r²SCAN gives Hf36In18BN18 in Cm (no spin) a volume of 16.8 Å³/atom.
r²SCAN gives Rh2CdGa in P4/mmm a bulk modulus of 178 GPa.
r²SCAN gives Ta2Cr2C3 in R-3m a formation energy of -0.39 eV/atom.
r²SCAN+rVV10 predicts that Hg7Cd24PtTe32 in P2 has a largest atomic moment of 0.65 μB, a magnetisation of 0.00 T and a lead of parallel spins over the best other order of -16 meV per magnetic atom.
r²SCAN+rVV10 predicts that HgCdAsI in Pmma has a bulk modulus of 27 GPa.
G0W0 with spin-orbit coupling gives Ba4Zr3O10 in I4/mmm a calculated band gap of 5.23 eV.
r²SCAN+rVV10 predicts that ThCu4Al8 in I4/mmm has a formation energy of -0.30 eV/atom.
band alignment (HSE06, as a correction to r²SCAN) predicts that the (100) face of chernovite-(Y) (yttrium arsenate) (atoms: as cut, against: GaAs) has a barrier for electrons from GaAs by HSE06 of 1.26 eV, a barrier for holes from GaAs by HSE06 of 3.57 eV and a limiting barrier from GaAs by HSE06 of 1.26 eV.
HSE predicts that AgSbTe in Pnma (remark: without spin-orbit coupling) has a calculated band gap of 0.14 eV.
HSE06+D3 predicts that PdPS (palladium phosphide sulfide) in P1 (no spin) has a volume of 17.1 Å³/atom.
r²SCAN, quasi-harmonic to first order gives HfIrGe in Pnma a mean linear thermal expansion at 300 K by r2SCAN of 9.0 10⁻⁶/K, a mean linear thermal expansion from 300 to 1000 K by r2SCAN of 9.3 10⁻⁶/K, a mean Grüneisen parameter at 300 K by r2SCAN of 2.29 and a thermal pressure coefficient at 300 K by r2SCAN of 5.57 MPa/K.
r²SCAN predicts that TiNbN2 in Pmmn has a density of 6.95 g/cm³, an energy above competing phases of 83 meV/atom, a cohesive energy of 6.73 eV/atom and a states at Fermi level of 0.36 per eV per atom.
r²SCAN gives LuTa3O9 in P21/m an electronic permittivity of 4.91, a lowest optical vibration at Γ of -33 cm⁻¹ and a highest vibration at Γ, with the longitudinal shift of 956 cm⁻¹.
r²SCAN gives MnPd6Bi in P4/mmm an elongation of the equilibrium shape of 1, a flatness of the equilibrium shape of 1.13, a mean surface energy of the equilibrium shape of 1.268 J/m², a formation energy of a 5 nm particle of -0.143 eV per atom and a sphericity of the equilibrium shape of 0.93.
r²SCAN+rVV10 gives ordered Mg0.25Cd0.75S in Pmn21 a shear modulus of 17 GPa and a Young's modulus of 46 GPa.
band alignment in G0W0 (on r²SCAN's bands) gives the (010) surface of Li2BeSiO4 in Pc an ionisation energy by G0W0 at the most stable face of 9.19 eV and an electron affinity by G0W0 of -0.66 eV.